Relaxed structures from a DFT study of these cases:
- (ethylcyclopentadienyl)(pyrrolyl)ruthenium adsorbed on a full inhibitor layer of (dimethylamino)trimethylsilane (bound by SiMe3(NMe2) + H* → SiC3H9* + C2H7N; 2.8 per nm²) on amorphous SiO2 with 4.1 OH per nm²
- the reaction O-H* + Ru(EtCp)(NC4H4) → O-Ru(EtCp)* + pyrrole (Ru(EtCp)(NC4H4) = (ethylcyclopentadienyl)(pyrrolyl)ruthenium) at a full inhibitor layer of (dimethylamino)trimethylsilane (bound by SiMe3(NMe2) + H* → SiC3H9* + C2H7N; 2.8 per nm²) on amorphous SiO2 with 4.1 OH per nm²
- the reaction O-[C3H9Si]* + Ru(EtCp)(NC4H4) → O-Ru(NC4H4)* + [C3H9Si]EtCp (Ru(EtCp)(NC4H4) = (ethylcyclopentadienyl)(pyrrolyl)ruthenium) at a full inhibitor layer of (dimethylamino)trimethylsilane (bound by SiMe3(NMe2) + H* → SiC3H9* + C2H7N; 2.8 per nm²) on amorphous SiO2 with 4.1 OH per nm²
- (ethylcyclopentadienyl)(pyrrolyl)ruthenium adsorbed on a full inhibitor layer of (dimethylamino)trimethylsilane (bound by SiMe3(NMe2) + H* → SiC3H9* + C2H7N; 2.8 per nm²), less one molecule per cell, on amorphous SiO2 with 4.1 OH per nm²
- the reaction O-H* + Ru(EtCp)(NC4H4) → O-Ru(EtCp)* + pyrrole (Ru(EtCp)(NC4H4) = (ethylcyclopentadienyl)(pyrrolyl)ruthenium) at a full inhibitor layer of (dimethylamino)trimethylsilane (bound by SiMe3(NMe2) + H* → SiC3H9* + C2H7N; 2.8 per nm²), less one molecule per cell, on amorphous SiO2 with 4.1 OH per nm²
- the reaction O-[C3H9Si]* + Ru(EtCp)(NC4H4) → O-Ru(NC4H4)* + [C3H9Si]EtCp (Ru(EtCp)(NC4H4) = (ethylcyclopentadienyl)(pyrrolyl)ruthenium) at a full inhibitor layer of (dimethylamino)trimethylsilane (bound by SiMe3(NMe2) + H* → SiC3H9* + C2H7N; 2.8 per nm²), less one molecule per cell, on amorphous SiO2 with 4.1 OH per nm²

They can include metastable forms and reference structures, such as a clean host or a free molecule. Learned potentials proposed many of the starting structures, and made any amorphous part.

A slab (C9H36O60Si32), relaxed in r2SCAN+rVV10 with the first 34 atoms held:
137
Lattice="12.0481 0 0 -0.1842 12.0409 0 0 0 27.5" pbc="T T F"
H 6.495 8.504 6
H 1.397 2.37 6.221
H 5.891 4.253 6.189
H 11.44 11.547 6.235
O 0.269 11.591 6.618
O 0.771 2.226 6.933
O 8.161 3.645 7.092
H 10.633 4.226 7.212
Si 6.606 3.958 7.436
Si 6.571 8.685 7.449
Si 0.771 0.764 7.654
O 7.192 10.182 7.743
H 2.94 4.14 7.884
Si 9.444 3.98 8.027
O 5.941 2.668 8.148
O 7.549 7.546 8.092
O 5.076 8.57 8.086
O 2.237 0.405 8.21
O 6.488 5.182 8.481
O 9.145 0.083 8.704
O 11.695 0.874 8.784
O 9.067 5.368 8.81
O 3.884 10.753 8.875
O 9.703 2.679 8.951
Si 7.654 6.183 8.968
Si 7.948 10.878 9
Si 3.326 0.06 9.347
Si 10.2 1.178 9.301
Si 4.285 9.267 9.312
O 8.806 9.659 9.647
O 2.968 8.441 9.835
O 6.863 11.426 10.101
O 5.329 9.28 10.562
O 2.308 11.819 10.685
Si 3.013 4.302 9.33
O 3.03 5.898 9.464
O 4.471 1.162 9.661
Si 5.357 2.515 9.658
O 4.376 3.742 9.99
O 1.799 3.612 10.153
O 7.289 6.451 10.516
Si 2.856 7.023 10.578
O 6.541 2.634 10.765
O 10.34 1.096 10.906
Si 9.219 9.474 11.206
O 1.414 6.784 11.281
O 10.706 9.999 11.476
O 11.742 3.275 11.564
O 4.138 7.042 11.589
O 9.048 3.182 11.739
Si 1.31 3.328 11.675
O 9.01 7.958 11.701
Si 7.121 11.471 11.718
Si 10.456 2.369 11.916
Si 7.671 7.079 11.943
Si 4.972 8.41 11.922
Si 7.608 2.459 11.966
Si 1.997 0.298 12.131
O 7.904 0.875 12.076
O 8.214 10.366 12.086
O 1.974 1.932 12.211
O 0.311 11.835 12.364
O 6.412 7.966 12.53
O 1.72 4.586 12.647
Si 1.19 6.133 12.758
Si 11.39 10.628 12.801
O 5.926 11.203 12.782
O 3.992 9.262 12.882
O 7.984 5.954 13.049
O 2.747 11.632 13.255
O 10.691 1.862 13.42
O 7.099 2.872 13.449
O 11.737 6.129 13.368
O 0.211 9.393 13.382
O 1.953 7.223 13.709
O 10.285 11.286 13.806
Si 3.357 10.297 13.958
Si 1.143 8.498 14.362
Si 5.941 11.316 14.426
Si 10.227 0.724 14.474
H 4.274 3.489 14.599
Si 8.351 6.173 14.623
H 5.237 4.968 14.705
O 9.709 7.057 14.713
O 6.115 0.844 14.799
Si 7.289 1.943 14.782
H 6.632 7.565 14.818
O 8.697 1.143 14.854
Si 11.241 6.575 14.88
O 2.272 9.524 14.888
H 0.638 3.245 15.031
O 4.526 10.749 14.957
O 7.127 10.519 15.151
H 1.889 2.015 15.28
C 4.634 4.264 15.282
O 8.725 4.81 15.399
O 7.112 6.924 15.354
O 0.125 7.807 15.414
H 8.047 4.176 15.714
H 3.758 4.804 15.652
O 11.111 0.749 15.801
C 1.17 2.664 15.787
O 11.391 5.372 15.944
H 10.584 4.842 16.021
O 7.044 2.908 16.062
H 1.729 3.377 16.397
H 9.27 8.602 16.372
H 9.962 10.223 16.405
Si 5.599 3.539 16.697
H 4.411 1.362 16.848
Si -0.006 1.663 16.823
Si 7.521 10.306 16.776
C 9.217 9.57 16.866
H 6.17 8.24 17.119
H 10.081 3.131 17.209
H 1.406 11.881 17.308
H 8.519 0.556 17.354
C 4.632 2.186 17.529
H 6.69 5.629 17.454
H 5.23 9.698 17.476
H 6.766 0.442 17.55
C 6.217 9.235 17.562
C 7.522 11.943 17.671
C 10.876 2.713 17.833
C 0.916 0.462 17.902
H 3.677 2.595 17.873
C 6.143 4.814 17.929
H 9.499 9.435 17.914
H 11.388 3.544 18.322
H 5.151 1.787 18.403
H 5.276 5.25 18.431
H 0.04 11.839 18.427
H 10.389 2.111 18.604
H 6.435 9.114 18.627
H 1.518 0.979 18.653
H 6.781 4.366 18.694
H 7.648 11.748 18.74

A slab (C9H36O60Si32), relaxed in r2SCAN+rVV10 with the first 34 atoms held:
137
Lattice="12.0481 0 0 -0.1842 12.0409 0 0 0 27.5" pbc="T T F"
H 6.495 8.504 6
H 1.397 2.37 6.221
H 5.891 4.253 6.189
H 11.44 11.547 6.235
O 0.269 11.591 6.618
O 0.771 2.226 6.933
O 8.161 3.645 7.092
H 10.633 4.226 7.212
Si 6.606 3.958 7.436
Si 6.571 8.685 7.449
Si 0.771 0.764 7.654
O 7.192 10.182 7.743
H 2.94 4.14 7.884
Si 9.444 3.98 8.027
O 5.941 2.668 8.148
O 7.549 7.546 8.092
O 5.076 8.57 8.086
O 2.237 0.405 8.21
O 6.488 5.182 8.481
O 9.145 0.083 8.704
O 11.695 0.874 8.784
O 9.067 5.368 8.81
O 3.884 10.753 8.875
O 9.703 2.679 8.951
Si 7.654 6.183 8.968
Si 7.948 10.878 9
Si 3.326 0.06 9.347
Si 10.2 1.178 9.301
Si 4.285 9.267 9.312
O 8.806 9.659 9.647
O 2.968 8.441 9.835
O 6.863 11.426 10.101
O 5.329 9.28 10.562
O 2.308 11.819 10.685
Si 3.014 4.302 9.327
O 3.043 5.898 9.451
O 4.471 1.16 9.661
Si 5.356 2.515 9.656
O 4.373 3.74 9.992
O 1.795 3.617 10.148
O 7.29 6.452 10.516
Si 2.86 7.019 10.568
O 6.542 2.637 10.758
O 10.337 1.1 10.907
Si 9.211 9.479 11.212
O 1.413 6.773 11.257
O 10.69 10.016 11.506
O 11.738 3.275 11.555
O 4.138 7.037 11.584
O 9.041 3.187 11.746
Si 1.306 3.325 11.668
O 9.008 7.961 11.704
Si 7.113 11.476 11.719
Si 10.451 2.374 11.916
Si 7.671 7.078 11.943
Si 4.971 8.405 11.919
Si 7.6 2.463 11.964
Si 1.994 0.294 12.129
O 7.9 0.88 12.071
O 8.201 10.367 12.092
O 1.972 1.929 12.199
O 0.309 11.834 12.374
O 6.41 7.963 12.53
O 1.717 4.582 12.641
Si 1.184 6.129 12.734
Si 11.378 10.643 12.831
O 5.915 11.217 12.782
O 3.992 9.257 12.877
O 7.984 5.952 13.048
O 11.726 6.133 13.332
O 2.739 11.622 13.256
O 10.689 1.88 13.424
O 7.067 2.876 13.438
O 0.181 9.398 13.422
O 1.945 7.223 13.682
O 10.302 11.321 13.855
Si 3.352 10.286 13.955
Si 1.133 8.48 14.363
Si 5.927 11.325 14.427
Si 10.208 0.768 14.497
H 4.269 3.522 14.632
Si 8.349 6.165 14.623
O 9.714 7.038 14.717
O 6.083 0.852 14.807
O 8.661 1.153 14.827
Si 7.255 1.953 14.776
H 5.21 5.013 14.764
H 6.646 7.578 14.827
H 1.878 1.786 14.89
Si 11.243 6.538 14.858
O 2.272 9.501 14.882
O 4.518 10.739 14.956
O 7.119 10.532 15.147
H 0.81 3.177 15.159
C 4.614 4.291 15.328
O 8.716 4.797 15.393
O 7.116 6.923 15.355
O 0.136 7.755 15.415
C 1.381 2.388 15.655
H 8.038 4.165 15.714
H 3.73 4.814 15.702
O 11.014 0.879 15.864
H 10.562 4.78 15.927
O 11.385 5.289 15.872
O 7.022 2.92 16.057
H 2.162 2.875 16.241
H 9.966 10.239 16.345
H 9.285 8.614 16.369
H 1.289 11.246 16.493
Si 0.284 1.361 16.747
Si 5.599 3.562 16.726
C 9.235 9.594 16.838
Si 7.534 10.319 16.766
H 4.378 1.404 16.912
H 6.244 8.225 17.16
H 8.517 0.578 17.341
C 0.965 11.865 17.333
H 5.249 9.663 17.439
H 6.765 0.442 17.549
H 6.73 5.639 17.461
C 4.658 2.212 17.592
C 6.247 9.237 17.565
C 7.529 11.955 17.662
H 2.038 0.071 17.918
H 11.269 3.303 17.863
C 6.172 4.836 17.945
H 9.539 9.487 17.883
H 3.739 2.63 18.013
H 0.31 11.255 17.96
C 11.696 2.351 18.187
H 5.23 1.788 18.42
H 5.313 5.29 18.446
H 6.444 9.165 18.638
H 10.928 1.799 18.733
H 6.805 4.385 18.712
H 7.664 11.759 18.73
H 0.455 2.578 18.887

A slab (C20H49NO60RuSi32), relaxed in r2SCAN+rVV10 with the first 34 atoms held:
163
Lattice="12.0481 0 0 -0.1842 12.0409 0 0 0 30" pbc="T T F"
H 6.495 8.504 6
H 1.397 2.37 6.221
H 5.891 4.253 6.189
H 11.44 11.547 6.235
O 0.269 11.591 6.618
O 0.771 2.226 6.933
O 8.161 3.645 7.092
H 10.633 4.226 7.212
Si 6.606 3.958 7.436
Si 6.571 8.685 7.449
Si 0.771 0.764 7.654
O 7.192 10.182 7.744
H 2.94 4.14 7.884
Si 9.444 3.98 8.027
O 5.941 2.668 8.148
O 7.549 7.546 8.092
O 5.076 8.57 8.086
O 2.237 0.405 8.21
O 6.488 5.182 8.481
O 9.145 0.083 8.704
O 11.695 0.874 8.784
O 9.067 5.368 8.81
O 3.884 10.753 8.875
O 9.703 2.679 8.951
Si 7.654 6.183 8.968
Si 7.948 10.878 9.001
Si 3.326 0.06 9.346
Si 10.2 1.178 9.301
Si 4.285 9.267 9.312
O 8.806 9.659 9.647
O 2.968 8.441 9.835
O 6.863 11.426 10.101
O 5.329 9.28 10.562
O 2.308 11.819 10.685
Si 3.005 4.301 9.327
O 2.999 5.895 9.472
O 4.467 1.165 9.662
Si 5.352 2.521 9.655
O 4.372 3.749 9.987
O 1.794 3.585 10.135
O 7.279 6.485 10.498
Si 2.838 7.024 10.584
O 6.541 2.644 10.751
O 10.338 1.105 10.908
Si 9.192 9.499 11.226
O 1.397 6.781 11.298
O 11.747 3.27 11.561
O 4.128 7.036 11.587
O 10.659 10.049 11.559
O 9.042 3.196 11.733
Si 1.315 3.31 11.66
O 9.01 7.977 11.716
Si 7.1 11.506 11.715
Si 10.447 2.382 11.917
Si 7.682 7.077 11.93
Si 4.988 8.39 11.916
Si 7.598 2.484 11.963
Si 1.991 0.283 12.13
O 7.906 0.901 12.072
O 8.164 10.375 12.1
O 1.988 1.919 12.2
O 0.293 11.861 12.38
O 6.414 7.924 12.535
O 1.749 4.563 12.626
O 5.869 11.292 12.747
Si 1.181 6.094 12.766
O 8.024 5.875 12.932
O 4.034 9.253 12.885
Si 11.37 10.677 12.87
O 2.709 11.58 13.259
O 10.683 1.886 13.426
O 7.04 2.925 13.419
O 11.756 6.039 13.431
O 0.213 9.442 13.436
O 1.937 7.193 13.714
O 10.33 11.365 13.934
Si 3.373 10.266 13.956
Si 1.131 8.473 14.36
Si 5.906 11.411 14.39
Si 10.166 0.827 14.528
H 1.262 2.076 14.541
H 4.272 3.244 14.496
Si 8.566 5.767 14.451
H 4.977 4.84 14.668
O 6.07 0.929 14.786
O 8.618 1.197 14.831
Si 7.243 2.054 14.79
O 9.179 4.294 14.751
O 9.714 6.877 14.755
O 2.334 9.421 14.879
H 6.493 6.362 14.992
Si 11.284 6.462 14.974
O 4.519 10.793 14.951
O 7.129 10.611 15.051
C 4.455 4.05 15.211
H 10.017 4.339 15.267
O 7.293 6.068 15.433
O 0.104 7.797 15.416
H 1.078 11.294 15.405
H 3.481 4.444 15.509
C 1.306 2.375 15.591
H 0.887 3.382 15.666
O 10.892 1.03 15.945
H 2.363 2.401 15.861
H 9.453 8.82 15.897
O 11.388 5.288 16.033
O 6.954 2.967 16.096
H 9.995 10.422 16.402
H 2.366 6.405 16.541
C 0.935 11.515 16.461
Si 0.358 1.148 16.603
H 6.408 8.033 16.631
C 9.295 9.615 16.625
Si 7.548 10.23 16.618
Si 5.447 3.442 16.672
H 4.476 1.142 16.825
H 8.305 4.46 16.869
H 0.286 10.74 16.873
H 1.914 11.437 16.94
C 6.352 8.94 17.235
H 5.325 9.313 17.194
H 8.329 0.471 17.383
H 1.422 8.759 17.416
C 4.624 1.983 17.504
H 2.319 3.874 17.492
C 2.05 6.097 17.528
H 8.573 6.876 17.48
N 8.88 4.783 17.639
H 6.117 5.669 17.581
H 9.547 9.224 17.616
H 6.616 0.144 17.669
C 7.43 11.747 17.694
H 3.653 2.267 17.916
C 5.681 4.75 17.972
C 2.024 4.761 18.028
Ru 0.061 5.513 18.016
C 9.077 6.076 17.997
H 9.633 2.89 18.231
H 5.235 1.646 18.345
H 6.57 8.662 18.27
C 0.202 1.61 18.4
C 9.657 3.956 18.386
H 4.705 4.994 18.4
H -0.033 2.666 18.538
C 1.517 6.969 18.539
C 1.475 8.459 18.463
H 7.65 11.48 18.732
H 6.317 4.388 18.783
H 2.442 8.827 18.832
H 11.476 1.011 18.889
H 1.148 1.404 18.909
H 11.428 8.811 18.851
C 9.996 6.1 19.039
H 0.418 10.195 19.197
C 10.357 4.733 19.309
C 0.349 9.108 19.254
C 1.509 4.802 19.372
H 10.24 6.961 19.638
C 1.207 6.156 19.69
H 1.364 3.947 20.017
H 10.858 4.355 20.186
H 0.383 8.832 20.309
H 0.803 6.512 20.627

A slab (C16H44O60RuSi32), relaxed in r2SCAN+rVV10 with the first 34 atoms held:
153
Lattice="12.0481 0 0 -0.1842 12.0409 0 0 0 30" pbc="T T F"
H 6.495 8.504 6
H 1.397 2.37 6.221
H 5.891 4.253 6.189
H 11.44 11.547 6.235
O 0.269 11.591 6.618
O 0.771 2.226 6.933
O 8.161 3.645 7.092
H 10.633 4.226 7.212
Si 6.606 3.958 7.436
Si 6.571 8.685 7.449
Si 0.771 0.764 7.654
O 7.192 10.182 7.744
H 2.94 4.14 7.884
Si 9.444 3.98 8.027
O 5.941 2.668 8.148
O 7.549 7.546 8.092
O 5.076 8.57 8.086
O 2.237 0.405 8.21
O 6.488 5.182 8.481
O 9.145 0.083 8.704
O 11.695 0.874 8.784
O 9.067 5.368 8.81
O 3.884 10.753 8.875
O 9.703 2.679 8.951
Si 7.654 6.183 8.968
Si 7.948 10.878 9.001
Si 3.326 0.06 9.346
Si 10.2 1.178 9.301
Si 4.285 9.267 9.312
O 8.806 9.659 9.647
O 2.968 8.441 9.835
O 6.863 11.426 10.101
O 5.329 9.28 10.562
O 2.308 11.819 10.685
Si 3.009 4.298 9.329
O 3.01 5.893 9.468
O 4.467 1.165 9.66
Si 5.357 2.517 9.659
O 4.375 3.746 9.988
O 1.799 3.597 10.151
O 7.272 6.478 10.499
Si 2.854 7.024 10.578
O 6.536 2.635 10.768
O 10.338 1.097 10.906
Si 9.197 9.476 11.218
O 1.412 6.799 11.289
O 11.727 3.28 11.545
O 10.68 9.999 11.526
O 4.134 7.037 11.588
O 9.035 3.185 11.738
Si 1.292 3.317 11.665
O 9.001 7.957 11.716
Si 7.109 11.488 11.717
Si 10.441 2.375 11.914
Si 7.665 7.068 11.937
Si 4.982 8.4 11.92
Si 7.594 2.468 11.981
Si 1.989 0.284 12.13
O 7.906 0.885 12.077
O 8.185 10.366 12.092
O 1.95 1.92 12.212
O 0.309 11.81 12.376
O 6.408 7.935 12.538
O 1.697 4.578 12.641
Si 1.17 6.121 12.747
Si 11.366 10.636 12.845
O 5.89 11.247 12.758
O 4.003 9.249 12.884
O 7.979 5.868 12.955
O 11.702 6.141 13.331
O 2.733 11.609 13.256
O 10.705 1.865 13.411
O 7.064 2.895 13.448
O 0.17 9.387 13.449
O 1.919 7.195 13.733
O 10.298 11.318 13.87
Si 3.375 10.288 13.955
Si 1.145 8.49 14.373
Si 5.935 11.373 14.404
Si 10.206 0.778 14.497
Si 8.481 5.815 14.494
H 5.307 4.595 14.551
H 1.463 2.339 14.73
O 9.649 6.942 14.717
O 6.113 0.888 14.793
O 8.674 1.169 14.845
Si 7.286 2.013 14.818
O 9.135 4.367 14.81
Si 11.199 6.514 14.85
O 2.303 9.483 14.887
H 3.922 3.61 14.969
H 6.431 6.487 14.997
O 4.531 10.773 14.951
O 7.139 10.559 15.077
C 4.648 4.317 15.376
H 9.872 4.369 15.446
O 7.223 6.186 15.449
O 0.104 7.791 15.444
C 1.218 2.692 15.737
H 0.638 3.612 15.657
H 4.092 5.21 15.68
H 1.872 11.849 15.845
O 11.04 0.893 15.852
O 11.467 5.434 15.989
H 9.434 8.844 15.951
O 7.027 2.905 16.123
H 2.166 2.925 16.225
H 9.992 10.41 16.558
Si 0.349 1.351 16.672
C 9.273 9.602 16.716
Si 7.528 10.226 16.669
H 4.39 1.396 16.849
Si 5.639 3.55 16.776
H 6.411 8.013 16.778
C 1.299 11.924 16.77
H 0.751 10.99 16.902
Ru 0.749 6.474 17.174
H 5.289 9.33 17.178
H 3.519 7.209 17.34
C 6.311 8.964 17.303
H 8.278 0.497 17.41
H 2.814 4.6 17.518
H 6.558 0.161 17.629
C 4.645 2.178 17.569
H 2.019 12.018 17.587
H 6.704 5.584 17.722
H 9.48 9.149 17.69
C 7.374 11.771 17.7
C 2.7 6.809 17.922
H 3.712 2.562 17.993
C 2.329 5.421 18.021
H 2.22 9.527 17.988
C 6.138 4.739 18.113
H 11.174 2.758 18.298
H 5.202 1.722 18.39
C 11.816 1.875 18.361
H 6.473 8.77 18.367
H 11.785 9.461 18.532
H 5.257 5.124 18.634
C 1.787 7.581 18.698
H 11.237 1.074 18.828
H 7.552 11.523 18.751
H 6.756 4.221 18.851
C 1.182 5.325 18.869
C 1.836 9.06 18.9
H 0.609 2.103 19.021
H 0.652 4.423 19.133
C 0.834 6.661 19.257
C 0.497 9.673 19.289
H 0.581 10.755 19.388
H 2.575 9.273 19.684
H -0.025 6.935 19.852
H 0.142 9.28 20.244

A slab (C9H36O60Si32), relaxed in r2SCAN+rVV10 with the first 34 atoms held:
137
Lattice="12.0481 0 0 -0.1842 12.0409 0 0 0 27.5" pbc="T T F"
H 6.495 8.504 6
H 1.397 2.37 6.221
H 5.891 4.253 6.189
H 11.44 11.547 6.235
O 0.269 11.591 6.618
O 0.771 2.226 6.933
O 8.161 3.645 7.092
H 10.633 4.226 7.212
Si 6.606 3.958 7.436
Si 6.571 8.685 7.449
Si 0.771 0.764 7.654
O 7.192 10.182 7.743
H 2.94 4.14 7.884
Si 9.444 3.98 8.027
O 5.941 2.668 8.148
O 7.549 7.546 8.092
O 5.076 8.57 8.086
O 2.237 0.405 8.21
O 6.488 5.182 8.481
O 9.145 0.083 8.704
O 11.695 0.874 8.784
O 9.067 5.368 8.81
O 3.884 10.753 8.875
O 9.703 2.679 8.951
Si 7.654 6.183 8.968
Si 7.948 10.878 9
Si 3.326 0.06 9.347
Si 10.2 1.178 9.301
Si 4.285 9.267 9.312
O 8.806 9.659 9.647
O 2.968 8.441 9.835
O 6.863 11.426 10.101
O 5.329 9.28 10.562
O 2.308 11.819 10.685
Si 3.013 4.302 9.33
O 3.031 5.898 9.463
O 4.471 1.161 9.661
Si 5.357 2.515 9.658
O 4.376 3.742 9.99
O 1.799 3.612 10.153
O 7.289 6.451 10.516
Si 2.857 7.023 10.578
O 6.542 2.634 10.765
O 10.34 1.096 10.906
Si 9.219 9.473 11.206
O 1.415 6.784 11.28
O 10.706 9.999 11.476
O 11.742 3.276 11.564
O 4.138 7.042 11.589
O 9.048 3.182 11.74
Si 1.31 3.328 11.675
O 9.01 7.957 11.701
Si 7.121 11.471 11.718
Si 10.456 2.369 11.916
Si 7.671 7.078 11.943
Si 4.971 8.41 11.922
Si 7.608 2.459 11.966
Si 1.997 0.298 12.131
O 7.904 0.875 12.076
O 8.214 10.366 12.086
O 1.974 1.933 12.21
O 0.311 11.835 12.364
O 6.412 7.966 12.53
O 1.72 4.586 12.647
Si 1.19 6.133 12.757
Si 11.39 10.629 12.801
O 5.926 11.203 12.782
O 3.992 9.262 12.882
O 7.984 5.954 13.05
O 2.747 11.632 13.255
O 10.691 1.862 13.421
O 7.098 2.872 13.448
O 11.736 6.13 13.367
O 0.21 9.393 13.383
O 1.953 7.224 13.708
O 10.284 11.287 13.805
Si 3.356 10.297 13.958
Si 1.143 8.498 14.362
Si 5.941 11.316 14.426
Si 10.227 0.724 14.474
H 4.264 3.495 14.612
Si 8.351 6.174 14.623
H 5.239 4.967 14.707
O 9.709 7.057 14.713
O 6.114 0.844 14.799
Si 7.289 1.943 14.782
H 6.632 7.564 14.815
O 8.697 1.143 14.852
Si 11.241 6.574 14.88
O 2.272 9.524 14.889
H 0.639 3.246 15.029
O 4.526 10.748 14.956
O 7.127 10.518 15.151
H 1.887 2.007 15.255
C 4.634 4.269 15.29
O 8.725 4.811 15.4
O 7.112 6.926 15.353
O 0.125 7.807 15.414
H 8.047 4.176 15.714
H 3.765 4.817 15.664
O 11.109 0.748 15.801
C 1.176 2.656 15.775
O 11.391 5.37 15.942
H 10.583 4.841 16.02
O 7.044 2.908 16.062
H 1.746 3.36 16.385
H 9.254 8.581 16.4
H 9.955 10.198 16.387
Si 5.602 3.54 16.701
Si 0.008 1.653 16.817
Si 7.518 10.304 16.776
H 4.413 1.365 16.853
C 9.21 9.562 16.87
H 6.153 8.247 17.113
H 10.105 3.126 17.226
H 1.422 11.866 17.274
H 8.525 0.551 17.352
H 6.771 0.445 17.547
C 4.635 2.188 17.535
H 6.697 5.629 17.457
H 5.225 9.71 17.48
C 6.208 9.239 17.561
C 7.524 11.942 17.67
C 10.903 2.702 17.843
C 0.938 0.444 17.879
H 3.682 2.597 17.88
C 6.152 4.813 17.933
H 9.5 9.451 17.919
H 11.422 3.53 18.331
H 5.155 1.788 18.408
H 5.287 5.248 18.44
H 0.068 11.817 18.406
H 1.548 0.955 18.628
H 10.419 2.098 18.615
H 6.428 9.111 18.625
H 6.794 4.364 18.694
H 7.648 11.748 18.739

A slab (C20H49NO60RuSi32), relaxed in r2SCAN+rVV10 with the first 34 atoms held:
163
Lattice="12.0481 0 0 -0.1842 12.0409 0 0 0 30" pbc="T T F"
H 6.495 8.504 6
H 1.397 2.37 6.221
H 5.891 4.253 6.189
H 11.44 11.547 6.236
O 0.269 11.591 6.618
O 0.771 2.226 6.933
O 8.161 3.645 7.092
H 10.633 4.226 7.212
Si 6.606 3.958 7.436
Si 6.571 8.685 7.449
Si 0.771 0.764 7.654
O 7.192 10.182 7.744
H 2.94 4.14 7.884
Si 9.444 3.98 8.027
O 5.941 2.668 8.148
O 7.549 7.546 8.092
O 5.076 8.57 8.086
O 2.237 0.405 8.21
O 6.488 5.182 8.481
O 9.145 0.083 8.704
O 11.695 0.874 8.784
O 9.067 5.368 8.81
O 3.884 10.753 8.875
O 9.703 2.679 8.951
Si 7.654 6.183 8.968
Si 7.948 10.878 9.001
Si 3.326 0.06 9.346
Si 10.2 1.178 9.301
Si 4.285 9.267 9.312
O 8.806 9.659 9.647
O 2.968 8.441 9.835
O 6.863 11.426 10.101
O 5.329 9.28 10.562
O 2.308 11.819 10.685
Si 3.012 4.306 9.331
O 3.018 5.897 9.511
O 4.475 1.16 9.661
Si 5.364 2.513 9.673
O 4.375 3.74 9.989
O 1.781 3.615 10.125
O 7.256 6.472 10.499
Si 2.837 7.041 10.605
O 6.505 2.615 10.844
O 10.33 1.099 10.898
Si 9.211 9.443 11.198
O 1.391 6.843 11.315
O 10.706 9.953 11.418
O 11.696 3.313 11.51
Si 1.262 3.353 11.639
O 4.102 7.077 11.636
O 9.003 7.929 11.7
Si 7.13 11.444 11.73
O 9.021 3.168 11.775
Si 10.446 2.369 11.907
Si 7.651 7.068 11.934
Si 4.966 8.432 11.939
Si 7.606 2.406 12.023
Si 1.948 0.339 12.089
O 7.946 0.834 12.051
O 8.211 10.325 12.094
O 1.929 1.965 12.181
O 0.262 11.864 12.217
O 6.399 7.949 12.537
O 1.67 4.611 12.61
Si 11.451 10.598 12.693
Si 1.146 6.147 12.768
O 4.004 9.324 12.897
O 5.975 11.213 12.858
O 7.971 5.876 12.964
O 0.376 9.388 13.159
O 2.647 11.668 13.242
O 10.758 1.833 13.375
O 11.683 6.162 13.37
O 7.175 2.69 13.57
O 1.92 7.184 13.776
O 10.422 11.196 13.794
Si 3.298 10.362 13.935
Si 1.137 8.532 14.296
Si 10.489 0.663 14.466
Si 8.454 5.849 14.509
Si 5.926 11.218 14.507
O 9.6 6.997 14.708
O 8.925 0.925 14.877
Si 7.546 1.76 14.877
Si 11.179 6.668 14.86
O 2.244 9.549 14.878
O 4.401 10.921 14.944
O 6.379 0.666 15.05
H 0.407 3.289 15.009
O 9.167 4.467 14.97
H 4.959 7.734 15.001
H 1.995 2.576 15.185
H 6.443 6.614 15.157
H 1.805 4.324 15.34
H 5.264 4.437 15.327
O -0.015 7.991 15.302
O 6.806 10.097 15.274
H 8.611 3.887 15.532
O 7.173 6.072 15.467
O 11.552 0.823 15.631
C 1.341 3.363 15.567
H 4.415 2.94 15.706
H 1.959 0.273 16.046
H 10.854 4.841 15.975
O 11.451 5.6 16.04
H 9.298 10.321 16.031
C 4.909 3.811 16.146
C 4.936 8 16.063
O 7.537 2.729 16.177
H 3.952 8.438 16.231
Si 6.264 9.214 16.608
H 4.153 4.373 16.696
H 4.985 7.079 16.651
H 8.456 7.986 16.764
C 9.714 10.564 16.998
C 1.77 0.351 17.108
H 10.682 2.605 17.183
Si 6.322 3.253 17.221
Ru 11.457 11.73 17.282
Si 1.064 3.18 17.412
C 7.677 8.336 17.438
H 11.219 8.912 17.397
H 8.887 0.424 17.614
H 3.067 1.953 17.601
H 4.616 10.845 17.554
H 5.328 1.035 17.708
H 7.593 5.323 17.71
C 10.745 9.832 17.701
H 1.626 10.279 17.743
H 1.55 5.56 17.784
C 9.386 11.657 17.831
C 2.055 1.613 17.888
C 11.313 3.062 17.947
H 7.266 7.462 17.949
C 5.507 10.318 17.899
C 1.529 11.326 18.003
H 10.928 4.057 18.186
H 8.13 8.975 18.195
C 5.803 1.826 18.288
C 7.107 4.545 18.296
C 1.803 4.648 18.33
H 6.226 11.047 18.276
H 2.89 4.596 18.422
H 5.212 9.692 18.747
H 6.657 1.394 18.817
H 11.227 2.451 18.851
H 7.855 4.082 18.945
H 6.363 5.022 18.94
N 11.005 10.395 18.942
H 5.087 2.154 19.047
C 10.25 11.545 18.985
C 2.09 1.143 19.312
H 1.394 4.746 19.337
C 1.705 11.847 19.354
H 10.478 0.156 19.845
H 1.65 11.233 20.241
H 3.114 2.744 20.256
C 2.283 2.061 20.472
H 1.407 2.717 20.558
H 3.392 0.702 21.744
C 2.522 1.359 21.8
H 1.663 0.748 22.084
H 2.693 2.084 22.596
